{"formula": "BaFeAl3", "sg": "Pm-3m", "case": "neutral C interstitial, 35-atom cell, from the pure elements", "xc": "AM05", "remark": "doubtful: it includes the strain energy of another functional's geometry", "ΔEf [eV]": 1.67}
{"formula": "Y2RuIr3Si4", "sg": "P-4m2", "case": "Ge substituting for Si (site 2 of 3), 1 in 16", "xc": "DFT (PBEsol)", "average DOS within approximately ±0.4 eV of the Fermi level [states/eV per atom]": 0.497}
{"formula": "Mg2Ge", "sg": "P-62m", "case": "(10-10) surface, 12.3 Å film", "xc": "hybrid DFT (HSE06)", "remark": "doubtful: it includes the strain energy of another functional's geometry", "surface energy per unit area [J/m²]": 0.88}
{"formula": "HfPdSi", "sg": "P21/m", "xc": "BEEF-vdW", "average DOS within approximately ±0.4 eV of the Fermi level [states/eV per atom]": 0.331}
{"formula": "WO3", "sg": "P-421m", "case": "Pd substituting for W, 1 in 8", "xc": "DSH", "computed widest band gap in the vicinity of the Fermi level [eV]": 1.419, "computed E_LUMO − E_HOMO [eV]": 1.374, "net spin magnetisation per cell [Bohr magnetons]": 2, "largest local magnetic moment (spin contribution) [Bohr magnetons]": 0.886, "experiment": "undoped WO3 (P21/c): band gap 2.7 eV (indirect)"}
{"formula": "nickel bismuth selenide (Ni3Bi2Se2)", "sg": "I213", "xc": "hybrid DFT (HSE06)", "average DOS within approximately ±0.4 eV of the Fermi level [states/eV per atom]": 0.227}
{"formula": "Al5GaP3As3", "sg": "Pm", "case": "neutral H(i), 24-atom cell", "xc": "hybrid DFT (HSE06)", "computed widest band gap in the vicinity of the Fermi level [eV]": 1.460, "computed E_LUMO − E_HOMO [eV]": 0.000}
{"formula": "AgGaTe2 (silver gallium telluride)", "sg": "P-4m2", "case": "Pb(Ag), 1 in 8", "xc": "DFT-LDA", "remark": "doubtful: it includes the strain energy of another functional's geometry", "substitutional energy [eV]": 0.95}
{"formula": "Hf3RhPd2Al3 intermetallic", "sg": "P-62m", "case": "(10-10) slab, 6.2 Å film", "xc": "HSEsol", "computed energy gap [eV]": 0.00}
{"formula": "calcium cobalt arsenide (CaCo2As2)", "sg": "I4/mmm", "case": "neutral V(As), 25-atom cell", "xc": "DFT (PBEsol)", "average DOS within approximately ±0.4 eV of the Fermi level [states/eV per atom]": 0.767, "spin polarisation near the Fermi level [%]": 8.41, "net spin magnetisation per cell [Bohr magnetons]": 3.327, "largest local magnetic moment (spin contribution) [Bohr magnetons]": 0.473}
{"formula": "ZrTi3Ge3Si5", "sg": "P2", "case": "In substituting for Ge (next to 2 Ge, 3 Si, 3 Ti and 2 Zr), 1 in 9", "xc": "PET-OMAD-S (machine-learned potential)", "substitutional energy [eV]": 1.41}
{"formula": "Cr3Al4 intermetallic", "sg": "I4/mmm", "case": "(100) slab, 7.5 Å film", "xc": "AM05", "remark": "doubtful", "work function φ [eV]": 3.66}
{"formula": "α-SnS", "sg": "Pnma", "case": "As substituting for S, 1 in 16", "xc": "r2SCAN+SOC", "remark": "doubtful: it includes the strain energy of another functional's geometry", "substitutional energy [eV]": 1.67}
{"formula": "Ba2GaAl4Si3", "sg": "P-4m2", "case": "neutral Ba-on-Ga antisite, 40-atom cell", "xc": "DFT (r2SCAN)", "average outward breathing displacement of the defect's nearest neighbours [angstrom]": 0.302, "largest host-atom relaxation distance [angstrom]": 0.302}
{"formula": "delafossite CuYO2", "sg": "R-3m", "case": "W(Cu), 1 in 13", "xc": "DFT-LDA", "computed widest band gap in the vicinity of the Fermi level [eV]": 0.886, "computed E_LUMO − E_HOMO [eV]": 0.000, "experiment": "undoped CuYO2 (phase not stated): optical gap 3.5 eV"}
{"formula": "Mo (molybdenum)", "case": "(001)-oriented slab, about 8 Å thick", "xc": "vdW-DF3-opt2", "average DOS within approximately ±0.2 eV of the Fermi level [states/eV per atom]": 0.899}